First-principles data

Q: What does DFT (r2SCAN) give for Sc2S3 (No. 15)?
A: The minimum scandium–sulfur bond distance d_min is 2.53 Å.

Q: What does DFT (r2SCAN) give for La4Au3Zn (Pmm2)?
A: The minimum gold–zinc bond distance d_min is 3.00 Å, the d_NN(Au–Au) is 3.11 Å, the minimum lanthanum–gold bond distance d_min is 3.17 Å and the minimum lanthanum–zinc bond distance d_min is 3.19 Å.

Task: estimate the DFT (r2SCAN) result for Sn4Zn4Sr3 (No. 71).
Answer: cell volume per atom 27 Å³/atom

Task: estimate the r2SCAN+rVV10 result for Fr2KNbTe4 (I-42m).
Answer: enthalpy of formation -0.9 eV/atom

Task: estimate the r2SCAN+rVV10 shifted to the HSE06 gap result for ordered Cs0.5K1.5AgP (No. 6).
Answer: theoretical offset of the absorption onset above the band gap 0.26 eV, direct absorption edge (α = 10 μm⁻¹) 2.29 eV, direct contribution to the absorption coefficient at 589 nm 3.6 per μm and maximum theoretical PV efficiency for a 0.5-micrometer-thick absorber (direct absorption only) 21.4 %

Task: estimate the r2SCAN+rVV10 result for BTe (R-3m).
Answer: electron effective mass in the ab plane 0.23 m0 and m_e*[001] 0.91 m0

Task: estimate the r2SCAN+rVV10 result for C24H24Cl6Cu2N4O8 (P-1).
Answer: theoretical smallest direct band-gap energy E_g,dir 1.43 eV

Task: estimate the DFT (r2SCAN) result for La2LiAsO6 (No. 12).
Answer: energy separation ΔE to the next valence band 0.18 eV

Task: estimate the DFT (r2SCAN) result for ordered W0.25Mo0.75 (No. 63).
Answer: occupation n_5d per W atom 4.8, barycentre of the filled part of the W 5d band referenced to the Fermi energy -3.05 eV, occupation n_4d per Mo atom 5.2 and barycentre of the filled part of the Mo 4d band referenced to the Fermi energy -2.99 eV

Q: What does DFT (r2SCAN) give for ThBa2O4 (No. 55)?
A: The electron density-of-states effective mass is 0.74 m0, the conduction-band effective DOS at 300 K is 1.6e+19 cm⁻³, the energy offset of the second conduction band from the first is 0.51 eV, the hole effective mass m_h* is 6.4 m0, the valence-band density-of-states effective mass is 9.4 m0 and the VB effective density of states at 300 K is 7.2e+20 cm⁻³.

Task: estimate the hybrid DFT (HSE06) result for CaGdO4B (No. 62).
Answer: theoretical bandgap 5.8 eV

Q: What does r2SCAN shifted to the HSE06 gap with spin–orbit coupling give for IrCaNaH6 (No. 216)?
A: The refractive index extrapolated to infinite wavelength is 1.94, the electronic dielectric constant is 3.76, the refractive index at 589 nm is 1.98, the Abbe number is 32, the direct absorption edge (α = 1 μm⁻¹) is 5.20 eV and the theoretical offset of the absorption onset above the band gap is 0.69 eV.

Q: What does r2SCAN shifted to the HSE06 gap give for NbCaF6 (No. 12)?
A: The theoretical offset of the absorption onset above the band gap is 0.12 eV, the direct absorption edge (α = 10 μm⁻¹) is 2.38 eV, the direct contribution to the absorption coefficient at 589 nm is 0.00 per μm and the maximum theoretical PV efficiency for a 0.5-micrometer-thick absorber (direct absorption only) is 3.0 %.

Task: estimate the DFT (r2SCAN) result for Mn4Ta5Hf (No. 123).
Answer: principal EFG component V_zz at the Hf site 1.26 ×10²¹ V/m², EFG asymmetry parameter η at the Hf site 0.00, absolute value of eQV_zz/h at the hafnium nucleus 103 MHz and highest nuclear quadrupole resonance frequency of hafnium 22.0 MHz

Q: What does r2SCAN+rVV10 give for C10H8Br4CdN2 (No. 14)?
A: The principal EFG component V_zz at the N site is -7.04 ×10²¹ V/m², the EFG asymmetry parameter η at the N site is 0.22, the absolute value of eQV_zz/h at the nitrogen nucleus is 3.48 MHz, the highest nuclear quadrupole resonance frequency of nitrogen is 2.80 MHz, the principal EFG component V_zz at the Cd site is -5.91 ×10²¹ V/m² and the EFG asymmetry parameter η at the Cd site is 0.27.

Q: What does r2SCAN+rVV10 give for Bi2SnSe4 (R-3m)?
A: The electron effective mass in the ab plane is 0.14 m0 and the m_e*[001] is 0.83 m0.

Q: What does r2SCAN+rVV10 give for EuRbS2 (No. 166)?
A: The absolute value of eQV_zz/h at the sulfur nucleus is 2.57 MHz and the highest nuclear quadrupole resonance frequency of sulfur is 1.29 MHz.

Q: What does DFT (r2SCAN) give for AuCu6Pd5 (No. 71)?
A: The ρλ figure of merit along the worst transport axis is 13.4 ×10⁻¹⁶ Ω m².

Task: estimate the DFT (r2SCAN) result for Al2GaZr2 (No. 43).
Answer: plasma frequency 3.12 eV, root-mean-square Fermi velocity 4.01 ×10⁵ m/s, figure of merit ρ_0λ 21.2 ×10⁻¹⁶ Ω m², minimum plasma frequency 2.50 eV, plasma frequency along the direction where it is highest 3.82 eV and resistivity scaling figure of merit ρλ for the best axis 14.9 ×10⁻¹⁶ Ω m²

Task: estimate the r2SCAN+rVV10 result for AlInS3 (No. 36).
Answer: in-plane m_e* 0.53 m0, electron density-of-states effective mass 0.95 m0, conduction-band effective DOS at 300 K 2.3e+19 cm⁻³, energy offset of the second conduction band from the first 0.60 eV, hole effective mass m_h* 1.2 m0 and hole mass m_h along the layers 1.9 m0

Task: estimate the r2SCAN shifted to the HSE06 gap result for Cr2MgO7 (No. 4).
Answer: refractive index extrapolated to infinite wavelength 2.04, electronic dielectric constant 4.17, refractive index at 589 nm 2.14, birefringence Δn at long wavelengths 0.051, optical anisotropy Δn (589 nm) 0.046 and Abbe number 14

Task: estimate the DFT (r2SCAN) result for SnInNb6 (No. 38).
Answer: average interband ε₂ between 800 and 2500 nm 49

Q: What does r2SCAN+rVV10 give for the 155Gd Mössbauer spectrum of NpGd3O4Br4 (No. 38)?
A: The mean isomer shift δ with respect to a source in SmPd3 is 0.53 mm/s.

Q: What does r2SCAN+U give for Na4NiSeO6 (C2)?
A: The ΔE to next VB (same spin) is 0.01 eV.